Simulation summary

formula & symmetry & system & functional & remark & result \\
\hline
one Sn atom on free-standing monolayer 1T-SnS2 with one S vacancy in the upper face & - & where it lands from above & r2SCAN+rVV10 & - & Bader charge on the Sn atom 0.80 e; Hirshfeld atomic spin moment, Sn 0.00 μB; net magnetic moment (spin) 0 μB; r_min(Sn–S) 2.62 Å; d(Sn-Sn)_min 2.85 Å \\
an extra Sn atom in amorphous Si3N4 & - & charge +2, mean over cells' lowest sites & r2SCAN & a learned potential made the glass; the guest binds to a flaw of the glass in some cells & Bader charge on the Sn atom 1.27 e; net magnetic moment (spin) 0 μB \\
InAs (indium arsenide) & F-43m & Sn_As at the (110) APB, with an in-plane translation away from the ideal structure, q = -1 & r2SCAN & - & Bader charge of Sn at the site nearest the fault plane -0.01 e; nearest-neighbor distance of Sn on the site nearest the fault plane 2.62 Å; Q_Bader(Sn), far from the fault -0.29 e; distance between Sn and its closest neighboring atom, far from the fault 2.721 Å \\
single Sn atom on suspended single-layer GaSe with one V_Se in the top face & - & initial adsorption site, atom arriving from below & r2SCAN+rVV10 & - & Bader charge on the Sn atom 0.59 e; Hirshfeld atomic spin moment, Sn 0.72 μB; net magnetic moment (spin) 0 μB; r_min(Sn–Se) 2.76 Å \\